DFT results

Q: What does PW91 give for tetragonal NbP(110) (space group No. 109) (thickness t = 8.2 Å)?
A: The ionization potential (IP) is 3.97 eV.

Q: What does PBEsol+D3(BJ) give for a two-dimensional (2D) nanosheet of rhombohedral CdS<sub>2</sub>Sn (space group No. 160) (2-layer) (remark: doubtful)?
A: The ionization potential (IP) is 6.40 eV.

Q: What does revPBE give for rhombohedral Pb<sub>4</sub>S<sub>3</sub>Se(10-10) (space group No. 166) (thickness t = 6.2 Å)?
A: The ionization potential (IP) is 4.40 eV.

Task: estimate the LDA result for wurtzite AlP(11-20) (space group No. 186) (thickness t = 7.7 Å).
Answer: ionization potential (IP) 5.83 eV